First-principles data

## monoclinic hafnium oxide (P2<sub>1</sub>/c), In at the Hf position adjacent to Lu at the Hf position, net spin 1 μB at charge -1 and 0 μB at charge -2, in a metastable form at charge -1
HISS results
remark: one charge is never the lowest (negative U); the pair isn't bound at some charges; such values missed their lab check
1D effective phonon energy ħΩ, charge -1, -1/-2 CCD: 26 meV
structural relaxation energy of the q = -2 state from the atomic positions of the q = -1 state: 1.48 eV
Huang-Rhys parameter for charge state -2, from the relaxed geometry of charge state -1: 46
1D effective phonon energy ħΩ, charge -2, -1/-2 CCD: 28 meV
photoluminescence linewidth at 0 K for recombination of a conduction-band electron with the defect in charge state -1: 0.55 eV